First-principles data

| compound | space group | functional | plasma frequency [eV] | rms Fermi velocity [×10⁵ m/s] | resistivity times mean free path [×10⁻¹⁶ Ω m²] | lowest plasma frequency [eV] | highest plasma frequency [eV] | resistivity times mean free path along best axis [×10⁻¹⁶ Ω m²] |
|---|---|---|---|---|---|---|---|---|
| intermetallic ZrIrPtIn | I-4m2 | r2SCAN meta-GGA | 2.08 | 5.21 | 62.1 | 1.78 | 2.57 | 43.2 |
| BiF4 | I41/amd | r2SCAN meta-GGA | 1.26 | 2.82 | 93.6 | 0.75 | 1.44 | 77.4 |
| Sc2VNi9 | P4/mmm | r2SCAN meta-GGA | 2.64 | 2.88 | 25.4 | 2.59 | 2.66 | 25.2 |
| NiRuAs<sub>6</sub> (nickel ruthenium arsenide) | C2/m | r2SCAN meta-GGA | 0.68 | 3.30 | 382 | 0.60 | 0.72 | 332 |
| NiPdNbTe<sub>3</sub> (nickel palladium niobium telluride) | P2<sub>1</sub>/m | r2SCAN+rVV10 | 2.09 | 2.97 | 36.5 | 0.96 | 3.04 | 18.0 |
| In4Ga4Sn | I4/mmm | r2SCAN meta-GGA | 9.43 | 14.0 | 8.19 | 9.29 | 9.69 | 7.72 |
| YIrC (yttrium iridium carbide) | P4<sub>2</sub>/mmc | r2SCAN meta-GGA | 4.89 | 6.22 | 14.1 | 2.84 | 5.65 | 11.2 |
| LaSe3 | Cmcm | r2SCAN+rVV10 | 6.30 | 14.6 | 18.1 | 0.45 | 7.73 | 12.1 |